Computed values

PBE run on α′-CoFe finished: net magnetization = 2.25 Bohr magnetons per atom [measured: saturation moment per atom = 2.5 μB (ordered CsCl type, 298 K, atomically ordered, approximate value)]
PBEsol run on B6CoFeNi4 (Cm) finished: net magnetization = 0.05 Bohr magnetons per atom
r2SCAN run on Ti2CrN3 (Immm), (001) surface, 13.2 Å film finished: net magnetization = 0.39 Bohr magnetons per atom
PBE run on Bi2MnSe2Te2 (R-3m) finished: net magnetization = 0.71 Bohr magnetons per atom